{"compound": "AgInGa5", "space_group": "P4/mmm", "system": "+1.2% biaxial strain in the (110) plane", "method": "GGA-PBEsol", "atomic volume [Å3/atom]": 19.6}
{"compound": "CaSeF6", "space_group": "C2/m, No. 12", "method": "HSE06", "computed band gap [eV]": 5.97}